DFT results

We ran r2SCAN+rVV10 on the reaction P-O + H2O → P-OH + H-O of one molecule with one P-O bond in phosphosilicate glass (PSG) with P:Si = 1:8 (Si32P4O74 model) (molecule still unreacted next to one typical bond of 1.54 Å, first shell of 4 O around the attacked P and 1 P + 1 Si around the departing O, whose bond angle is 157°) (remark: the glass is a bond-switching model; other bonds change too) and found that its net Bader charge of the phosphorus atom under attack is 3.78 e, its q_Bader(leaving O) is -1.60 e, its net atomic charge of the molecule's O from Bader analysis is -1.40 e and its QTAIM charge of the transferred H atom is 0.69 e.
We ran r2SCAN+rVV10 on the reaction P-O + HF → P-F + H-O of one molecule with one P-O bond in Si28B6P4O75 model of BPSG with three B and two P for every 14 Si (at one 1.56 Å bond picked for a low transition state, with the attacked P bonded to 4 O, and the leaving O to 1 P and 1 Si at an angle of 147° to the bond, before the molecule comes) (remark: the glass is a bond-switching model) and found that its net Bader charge of the phosphorus atom under attack is 3.77 e and its q_Bader(leaving O) is -1.61 e.